| Crystal | Space group | Theory | Unscreened Drude plasma energy [eV] | Minimum Drude plasma frequency over polarization directions [eV] | Energy of the lowest plasmon mode [eV] | Solar absorptance of an opaque sample [%] | Daylight transmittance of a 10 nm film [%] | Width of the hyperbolic region [eV] |
|---|---|---|---|---|---|---|---|---|
| niobium rhodium germanide NbRhGe | #187 | r²SCAN | 3.15 | 2.61 | 21.43 | 43 | 12 | 0.00 |